Computed values

Q: What does HSE06 on r2SCAN+rVV10 geometries give for a free-standing (101) film of 5 cation layers cut from monoclinic (P21/c) Hf0.5Zr0.5O2 (Hf and Zr in alternate planes, bare) (remark: not checked against measurements)?
A: The surface energy (mean of both faces) is 1.59 J/m², the energy above the bulk monoclinic (P21/c) polymorph is 819.0 meV per cation and the absolute vacuum-level difference between the two surfaces is 0.74 eV.

Task: estimate the LDA on r2SCAN+rVV10 geometries result for an unsupported 4-cation-layer (001) slab cleaved from ferroelectric o-ZrO2 (Pca21) (polar axis c, 1×2 cell, with 1 × (O²⁻ added on the positive face and O²⁻ taken off on the negative face) per 53 Å² cell) (remark: not checked against measurements; it may have no barrier to the lower form; only metastable).
Answer: surface energy (mean of both faces) 1.99 J/m², energy above the bulk monoclinic (P21/c) polymorph 867.2 meV per cation and vacuum-level shift on going from the negatively to the positively polarised face -0.81 eV

Task: estimate the r2SCAN on r2SCAN+rVV10 geometries result for an M-phase (P21/c) HfO2 (110) film with 5 layers of metal ions and vacuum on both sides (bare) (remark: not checked against measurements).
Answer: surface energy (mean of both faces) 1.87 J/m², energy above the bulk monoclinic (P21/c) polymorph 885.9 meV per cation and absolute vacuum-level difference between the two surfaces 0.04 eV

Q: What does r2SCAN+rVV10 give for a free-standing (100)-oriented anatase TiO2 film (I41/amd, 8 cation layers thick) (bare) (remark: not checked against measurements)?
A: The surface energy (mean of both faces) is 0.97 J/m² and the absolute vacuum-level difference between the two surfaces is 0.00 eV.

Task: estimate the r2SCAN+rVV10 result for an unsupported (01-12) slab of corundum-type α-Al2O3 (space group R-3c) containing 8 cation layers (indexed on a 4.8 × 4.8 × 13.0 Å cell, with 2 HF taken up on each face per 24 Å² cell) (remark: not checked against measurements).
Answer: surface energy (mean of both faces, relative to the crystal and free HF at 0 K) -0.78 J/m², total energy minus the energies of α-phase bulk (corundum, R-3c) and isolated HF at 0 K -147.4 meV per cation and ΔE per adsorbed HF with respect to the clean film (negative when adsorption is favored) -2.249 eV